With r²SCAN, we obtain for an O atom (bonded to 2 Ga and 1 Zn; 3.62 Å from the defect) at an O vacancy holding one H (charge -1; as H on metal; the missing O was bonded to 1 In and 3 Zn; nearest metals In at 1.6 Å, In at 1.8 Å, Zn at 2.0 Å, Zn at 3.6 Å and In at 3.9 Å) in amorphous phase of InGaZnO4 (270 K/ps quench) (remark: such values missed their lab check; a learned potential made the glass; metals trap two of the electrons, and in HSE06 such forms are almost never as stable as charge +1; includes a lasting rearrangement of the glass) a ¹⁷O QCC (C_Q) of 3.73 MHz and a η (EFG) of 0.77.